DFT results

| compound | space group | functional | r²SCAN band gap including spin–orbit coupling [eV] |
|---|---|---|---|
| magnesium mercury telluride MgHg3Te4 | I-42m | r2SCAN with spin-orbit coupling | 0.19 |